DFT results

Formula; Space group; Case; Method; Remark; ω_max(Γ) [cm-1]
LiSeAsS; Pm; -; r2SCAN; without LO-TO splitting; 411
La₃Y₃In₃Mg₂Al; Imm2; -; PBEsol; without LO-TO splitting; 224
Re₃Ga; Fm3̄m; -; PET-OMat-S (machine-learned potential); without LO-TO splitting; 194
MnBeZn₂O₄; I4̄2m; -; PBEsol; without LO-TO splitting; 663
ZrTiNi2Cu2In2; P-4m2; on the lattice of ZrTiPd2Cu2In2; MACE-MPA-0 (machine-learned potential); without LO-TO splitting; 177
Ga₂Al₂As₃Bi; Cmm2; -; PBEsol; without LO-TO splitting; 343
HfPt₃S₈; P3̄m1; -; rVV10; without LO-TO splitting; 322
ZnAlBO4; I-4; +1.6% biaxial strain in the (001) plane; r2SCAN+D4; without LO-TO splitting; 936